compound; system; functional; remark; (+2/+1) charge transition level above the VBM of amorphous Si3N4 [eV]; (+1/0) charge transition level above the VBM of amorphous Si3N4 [eV]
interstitial O near the interface of SiO2 on Si3N4; 1.5 Å into the amorphous Si3N4 from interface 2, bonded to 3 Si at charge +2, bonded to 2 Si at charge -2; HISS; "one site in one model; the glass itself may hold the carrier; includes a wider rearrangement of the stack; the defect moves or rebonds away from this site; the same calculation in HSE06 missed its lab check"; 0.15; 0.75